Crystal & Case & Theory & Remark & Result \\
\hline
aqueous speciation reaction [RuO(OH)4] + H2O2 = [RuO(O2)(OH)2(H2O)] + H2O & ligand, in any protonation state: peroxide & ωB97M-V/C-PCM//B3LYP-D4 with no outer waters & not checked against measurements, and ωB97M-V/SMD's mean absolute error on binding constants is 8.1 log units; a ligand is largely a radical, so the oxidation state is only formal & log10 of the equilibrium constant at 25 °C 3.2 \\
aqueous speciation reaction [CrO2(OH)2] + H2O2 = [CrO2(O2)(H2O)] + H2O & ligand, in any protonation state: peroxide & LC-ωPBE-D3(BJ)/SMD//B3LYP-D4 with no outer waters & not checked against measurements, and ωB97M-V/SMD's mean absolute error on binding constants is 8.1 log units & log10 of the equilibrium constant at 25 °C 2.5 \\
aqueous speciation reaction [TaO(OH)3(H2O)2] + C3H7NO2 = [Ta(C3H7NO2)(OH)5] + H2O & ligand, in any protonation state: β-alaninate & ωB97M-V/SMD//B3LYP-D4 with 12 explicit outer waters plus a DLPNO-CCSD(T) correction found without them & not checked against measurements, and ωB97M-V/SMD's mean absolute error on binding constants is 1.8 log units & log10 of the equilibrium constant at 25 °C -2.8 \\
formation of [SbCl(OH)3]⁻ from [Sb(OH)4]⁻, Cl⁻ and H⁺ in aqueous solution with release of H2O & - & ωB97M-V/SMD//B3LYP-D4 with 12 explicit outer waters plus a DLPNO-CCSD(T) correction found without them & not checked against measurements, and ωB97M-V/SMD's mean absolute error on binding constants is 1.8 log units & log10 of the equilibrium constant at 25 °C 11.3 \\
[SiO2(OH)2]²⁻(aq) + C4H6O6(aq) ⇌ [Si(C4H3O6)(OH)3]²⁻(aq) + H2O & ligand, in any protonation state: L-tartrate & ωB97M-V/SMD//B3LYP-D4 with 12 explicit outer waters plus a DLPNO-CCSD(T) correction found without them & not checked against measurements, and ωB97M-V/SMD's mean absolute error on binding constants is 1.8 log units & log10 of the equilibrium constant at 25 °C 18.5 \\
reaction [Ti(OH)4(H2O)2] + Cl⁻ + H⁺ ⇌ [TiCl(OH)3(H2O)2] + H2O in aqueous solution & - & DLPNO-CCSD(T)/CBS//B3LYP-D4 plus ωB97M-V/SMD solvation with no outer waters and a literature proton hydration energy & not checked against measurements, and ωB97M-V/SMD's mean absolute error on binding constants is 8.1 log units & log10 of the equilibrium constant at 25 °C 12.2 \\
the aqueous equilibrium [TaO(OH)3(H2O)2] + C6H6O2 ⇌ [Ta(C6H4O2)(OH)3(H2O)] + 2 H2O & ligand, in any protonation state: catecholate & DLPNO-CCSD(T)/CBS//B3LYP-D4 plus ωB97M-V/SMD solvation with no outer waters & not checked against measurements, and ωB97M-V/SMD's mean absolute error on binding constants is 8.1 log units & log10 of the equilibrium constant at 25 °C 5.8 \\
reaction [Hf(OH)2(H2O)6]²⁺ + C6H6O2 ⇌ [Hf(C6H5O2)(OH)(H2O)5]²⁺ + 2 H2O in aqueous solution & ligand, in any protonation state: catecholate & r2SCAN-D4/SMD//B3LYP-D4 with 12 explicit outer waters & not checked against measurements, and ωB97M-V/SMD's mean absolute error on binding constants is 1.8 log units & log10 of the equilibrium constant at 25 °C 3.2 \\
[TiO(C2O4)(OH)2]²⁻(aq) + C2H2O4(aq) ⇌ [Ti(C2O4)2(OH)2]²⁻(aq) + H2O & ligand, in any protonation state: oxalate & ωB97M-V/SMD//B3LYP-D4 with no outer waters & not checked against measurements, and ωB97M-V/SMD's mean absolute error on binding constants is 8.1 log units & log10 of the equilibrium constant at 25 °C 17.5; standard Gibbs energy of reaction at 25 °C -99.8 kJ/mol \\
aqueous-phase conversion of [TaF5(OH)]⁻ to [TaF6]⁻ by HF with release of H2O & - & r2SCAN-D4/SMD//B3LYP-D4 with no outer waters & not checked against measurements, and ωB97M-V/SMD's mean absolute error on binding constants is 8.1 log units & log10 of the equilibrium constant at 25 °C 8.2 \\
reaction [Hf(OH)6]²⁻ + C6H8O7 ⇌ [Hf(C6H5O7)(OH)3]²⁻ + 3 H2O in aqueous solution & ligand, in any protonation state: citrate & PBE0-D3(BJ)/SMD//B3LYP-D4 with 12 explicit outer waters & not checked against measurements, and ωB97M-V/SMD's mean absolute error on binding constants is 1.8 log units; a structure keeps a stray imaginary mode & log10 of the equilibrium constant at 25 °C 21.3 \\
the aqueous equilibrium [SnF2(OH)2(H2O)2] + HF ⇌ [SnF3(OH)(H2O)2] + H2O & - & DLPNO-CCSD(T)/CBS//B3LYP-D4 plus ωB97M-V/SMD solvation with no outer waters & not checked against measurements, and ωB97M-V/SMD's mean absolute error on binding constants is 8.1 log units & log10 of the equilibrium constant at 25 °C 5.9 \\
reaction [TiCl3(OH)(H2O)2] + Cl⁻ + H⁺ ⇌ [TiCl4(H2O)2] + H2O in aqueous solution & - & r2SCAN-D4/SMD//B3LYP-D4 with no outer waters and a literature proton hydration energy & not checked against measurements, and ωB97M-V/SMD's mean absolute error on binding constants is 8.1 log units & log10 of the equilibrium constant at 25 °C 1.7 \\
aqueous-phase conversion of [TeO(OH)5]⁻ to [TeO(HO2)(OH)4]⁻ by H2O2 with release of H2O & ligand, in any protonation state: peroxide & PBE0-D3(BJ)/SMD//B3LYP-D4 with no outer waters & not checked against measurements, and ωB97M-V/SMD's mean absolute error on binding constants is 8.1 log units & log10 of the equilibrium constant at 25 °C 0.0 \\
reaction [WO2(OH)2(H2O)2] + C4H6O6 ⇌ [WO(C4H4O6)(OH)2(H2O)] + 2 H2O in aqueous solution & ligand, in any protonation state: L-tartrate & r2SCAN-D4/SMD//B3LYP-D4 with no outer waters & not checked against measurements, and ωB97M-V/SMD's mean absolute error on binding constants is 8.1 log units & log10 of the equilibrium constant at 25 °C 5.0 \\
aqueous speciation reaction [Ti(OH)4(H2O)2] + HF = [TiF(OH)3(H2O)2] + H2O & - & PBE0-D3(BJ)/SMD//B3LYP-D4 with no outer waters & not checked against measurements, and ωB97M-V/SMD's mean absolute error on binding constants is 8.1 log units & log10 of the equilibrium constant at 25 °C 11.3 \\
aqueous speciation reaction [WO(O2)2(H2O)2] + H2O2 = [WO(HO2)(H2O2)(O2)(OH)] + H2O & ligand, in any protonation state: peroxide & PBE0-D3(BJ)/SMD//B3LYP-D4 with no outer waters & not checked against measurements, and ωB97M-V/SMD's mean absolute error on binding constants is 8.1 log units & log10 of the equilibrium constant at 25 °C -5.2 \\
formation of [CrO3Cl]⁻ from [CrO3(OH)]⁻, Cl⁻ and H⁺ in aqueous solution with release of H2O & - & r2SCAN-D4/SMD//B3LYP-D4 with no outer waters and a literature proton hydration energy & not checked against measurements, and ωB97M-V/SMD's mean absolute error on binding constants is 8.1 log units & log10 of the equilibrium constant at 25 °C 7.9 \\
aqueous conversion of TaO(OH)3(H2O)2, HCO3⁻ and H⁺ into Ta(HCO3)(OH)4(H2O) plus H2O & ligand, in any protonation state: carbonate & ωB97M-V/SMD//B3LYP-D4 with no outer waters and a literature proton hydration energy & not checked against measurements, and ωB97M-V/SMD's mean absolute error on binding constants is 8.1 log units & log10 of the equilibrium constant at 25 °C 6.6; standard Gibbs energy of reaction at 25 °C -38.0 kJ/mol \\
aqueous equilibrium [WO3(OH)]⁻ + C2H5NO2 ⇌ [WO2(C2H4NO2)(OH)2]⁻ & ligand, in any protonation state: glycinate & PBE0-D3(BJ)/SMD//B3LYP-D4 with 12 explicit outer waters & not checked against measurements, and ωB97M-V/SMD's mean absolute error on binding constants is 1.8 log units & log10 of the equilibrium constant at 25 °C 0.4 \\
reaction [TiO(OH)4]²⁻ + C6H8O7 ⇌ [Ti(C6H5O7)(OH)3]²⁻ + 2 H2O in aqueous solution & ligand, in any protonation state: citrate & PBE0-D3(BJ)/SMD//B3LYP-D4 with 12 explicit outer waters & not checked against measurements, and ωB97M-V/SMD's mean absolute error on binding constants is 1.8 log units & log10 of the equilibrium constant at 25 °C 19.8 \\
aqueous speciation reaction [Si(C6H5O2)(OH)3] + C6H6O2 = [Si(C6H5O2)2(OH)2] + H2O & ligand, in any protonation state: catecholate & LC-ωPBE-D3(BJ)/SMD//B3LYP-D4 with no outer waters & not checked against measurements, and ωB97M-V/SMD's mean absolute error on binding constants is 8.1 log units & log10 of the equilibrium constant at 25 °C -1.6 \\
aqueous speciation reaction [TaO(OH)3(H2O)2] + C4H6O4 = [TaO(C4H5O4)(OH)2(H2O)2] + H2O & ligand, in any protonation state: succinate & r2SCAN-D4/SMD//B3LYP-D4 with no outer waters & not checked against measurements, and ωB97M-V/SMD's mean absolute error on binding constants is 8.1 log units & log10 of the equilibrium constant at 25 °C 4.3 \\
the aqueous equilibrium [Hf(OH)4(H2O)2] + C6H8O7 ⇌ [Hf(C6H5O7)(OH)(H2O)3] + 2 H2O & ligand, in any protonation state: citrate & ωB97M-V/SMD//B3LYP-D4 with no outer waters & not checked against measurements, and ωB97M-V/SMD's mean absolute error on binding constants is 8.1 log units & log10 of the equilibrium constant at 25 °C 13.3; standard Gibbs energy of reaction at 25 °C -75.7 kJ/mol \\